Simulation summary

* monoclinic H7N2O4PZn in P21/c: r2SCAN + SOC hole-band spin splitting 0.00 meV, α (VB spin splitting) 0.00 eV Å, conduction-band spin splitting Δ_c 0.00 meV, spin-splitting strength α in the conduction band 0.00 eV Å
* orthorhombic CoSn2Y in Immm: DFT (r2SCAN) density of states at the Fermi level with spin-orbit coupling 0.42 per eV per atom